Simulation summary

Measurements on BeH2 (phase not stated) find a formation enthalpy of -4.6 kcal/mol (298.15 K). With MACE-MPA-0 (a learned potential that was trained on PBE), at its own relaxed structure and not DFT's, we obtain for alpha-BeH2 (No. 72) a formation enthalpy of -0.05 eV atom⁻¹. Calculations on Hg3Te4Tl2 (No. 15) with hybrid DFT (HSE06) yield a formation enthalpy of -0.29 eV atom⁻¹. With DFT (r2SCAN), we obtain for B6Pr (No. 221) a formation enthalpy of -0.55 eV atom⁻¹. With r2SCAN+D3, we obtain for cubic perovskite CaCl3Cs (No. 221) a formation enthalpy of -2.69 eV atom⁻¹.